First-principles data

At the r2SCAN level, the (11-20) face of LiCrSe2 [R-3m, no. 166] (11.0 Å thick) shows an ionization potential of 5.1 eV. According to optB86b-vdW, a sheet of Bi2SSe2 [R3m] (3 layers) (remark: doubtful) has an ionization potential of 6.4 eV. According to HSEsol, the (11-20) face of CdInSbS [R3m, no. 160] (8.8 Å thick) has an ionization potential of 5.5 eV. At the HSE06 level, the (100) face of ordered Mg0.4Cd0.4Hg0.2Te [Imm2, no. 44] (6.9 Å thick) shows an ionization potential of 5.9 eV. According to PBEsol, the (100) face of Ag2HgSI2 [Cmc2_1, no. 36] (6.8 Å thick) has an ionization potential of 5.7 eV. According to HSEsol, the (010) face of Sn5HgSe6 [C2/m, no. 12] (12.5 Å thick) (remark: doubtful: this k-mesh is coarse for a metal) has an ionization potential of 4.6 eV. According to PBEsol+D3(BJ), the (010) face of GaAlSSe2 [Cc, no. 9] (11.5 Å thick) has an ionization potential of 5.7 eV. According to vdW-DF, a 2D slab of Y2GeCl2 [R-3m, no. 166] (3-layer slab) has an ionization potential of 4.2 eV. At the rVV10 level, a 2D slab of AsSBr [P2_1/m, no. 11] (2-layer slab) shows an ionization potential of 6.4 eV. According to HISS, the (100) face of Cs4RuO4 [I4/m, no. 87] (4.3 Å thick) (remark: not the ground state) has an ionization potential of 3.2 eV. According to HSE12s, a 2D slab of ZrSeHI [R3m, no. 160] (1-layer) (remark: doubtful) has an ionization potential of 5.1 eV. At the SG4 level, the (010) surface of K2HgTe2 [C2/m] (10.6 Å film) shows an ionization potential of 4.5 eV. At the r2SCAN level, the (010) face of CsRbAuP [Ama2, no. 40] (19.0 Å thick) shows an ionization potential of 1.9 eV. At the rVV10 level, a 2D slab of ZrGeSSe3 [Cmc2_1, no. 36] (1-layer) shows an ionization potential of 5.3 eV. At the vdW-DF2 level, the (010) surface of In2Ga3As3Sb2 [Cm] (4.2 Å film) shows an ionization potential of 5.2 eV. According to vdW-DF3-opt2, a 2D slab of InSiTeS2 has an ionization potential of 6.0 eV.